Simulation summary

SSeZr in #156 | HSE06@PBE | theoretical energy gap: 0.96 eV; vs expt.: SSeZr (P-3m1): band gap 1.46 eV (single crystal, n-type, approximate)
Al3BN4 in Pm | HSE06 | theoretical energy gap: 5.51 eV
CdIn₅Li₆ in #156, (0001) plane strained biaxially by -1.6% | PBE | theoretical energy gap: 0.00 eV
GaN₂Sc in #166, lattice parameters set to ScInN₂ values | LDA | theoretical energy gap: 1.35 eV
Ga₂O₃ in #60 | PBE | theoretical energy gap: 2.42 eV; vs expt.: Ga2O3 (C2/m): band gap 4.9 eV (direct)
InGaTe2, sheet | PBE | theoretical energy gap: 1.44 eV
WCl6 in Im-3m, -0.5% biaxial strain in the (001) plane | LDA | theoretical energy gap: 1.68 eV
CdHgSSe in #156 | PBE0 | theoretical energy gap: 1.13 eV
aktashite (As₄Cu₆Hg₃S₁₂), uniaxially strained by -3% along [0001] | HSEsol | theoretical energy gap: 1.28 eV
Al₂NP in #115, Pm atomic arrangement with 67% mixed pairs | r²SCAN+D3(BJ) | theoretical energy gap: 0.00 eV
Nb3CB2 in Amm2 | optB88-vdW | theoretical energy gap: 0.00 eV
HfPb₂S₆Ti in #38 | HSE06 | theoretical energy gap: 1.34 eV
O₆Pb₂SSe in #6, (010) plane strained biaxially by +2% | HSE06@PBE | theoretical energy gap: 4.12 eV
Al₃B₃N₄P₂ in #38 | PBE+D3(BJ) | theoretical energy gap: 0.96 eV
BrCl₅Na₆ in #65, (010) plane strained biaxially by -1.5% | rev-vdW-DF2 | theoretical energy gap: 4.83 eV
InS in #194 | PBEsol0 | theoretical energy gap: 2.12 eV; vs expt.: InS (β, orthorhombic, Pnnm): band gap 2.07 eV (indirect)